Task: estimate the DFT (r2SCAN) result for diffusion of the Ti self-interstitial along the coincidence interface of C54 TiSi2(001) with Ru(0001) (matched at 1:3 surface cells, rotated by 29.9°, Ru strained by 2% and 1.4%, with a the shortest axis and c the longest) (remark: this method missed its lab check; an idealized interface; metastable, as the host can rebuild around the defect; the defect's lowest form includes an antisite, and might come apart).
Answer: E_segr vs the same defect in bulk TiSi2 (<0 = bound) -0.38 eV